Within r²SCAN, cubic double perovskite Ba₂NbO₆Y is found to have an electron effective mass of 0.78 m₀.
BaO₅PdY₂ [#127] was studied in Boltzmann equation in r2SCAN, where its lattice thermal conductivity (κxx + κyy + κzz)/3 at 300 K (r2SCAN, BTE) equals 3.21 W/m·K.
AlLiS₆Si₂ [#21] was studied in r2SCANh, where its E_form equals -1.03 eV per atom.
Within HSE, NaAgTa2O6 [R3] is found to have a computed bandgap of 3.67 eV.
Within r²SCAN, cubic perovskite H₃LiSr is found to have a volume of 10.9 Å3/atom.
Br₂ClLi₃ [#164] was studied in r²SCAN, where its computed bandgap equals 5.91 eV.
Within r²SCAN, Fe₂Th [#227] is found to have an E_form of 0.12 eV per atom.
Within r2SCAN with independent particles and HSE06's gap, where absorption reaches 1 per μm, tetragonal perovskite CdF₃K (gap: HSE06, wavelength: 589, thickness: 500) (remark: by direct transitions alone, 1.50 eV above the indirect gap) is found to have a photon energy at α = 1 × 10⁴ cm⁻¹ of 6.82 eV.